Computed values

Q: What does HSE06 give for interstitial In near the interface of amorphous Al2O3 on amorphous InGaZn4O7 (1.6 Å into the amorphous InGaZn4O7 from interface 2, bonded to 5 O at charge +3, bonded to 4 O + 1 Zn at charge +1) (remark: one site in one model; one charge is only metastable; the glass itself may hold the carrier; includes a wider rearrangement of the stack; the defect moves or rebonds away from this site; not converged with the cell's size; its depth differs with its charge; this method missed its lab check)?
A: The (+3/+2) charge transition level above the a-InGaZn4O7 VBM is 2.87 eV, the energy from the +3/+2 transition level up to the amorphous InGaZn4O7 CBM is -0.40 eV, the (+3/+2) charge transition level above the a-Al2O3 VBM is 3.02 eV, the energy from the +3/+2 transition level up to the amorphous Al2O3 CBM is 2.42 eV, the (+3/+1) charge transition level above the a-InGaZn4O7 VBM is 2.55 eV and the energy from the +3/+1 transition level up to the amorphous InGaZn4O7 CBM is -0.07 eV.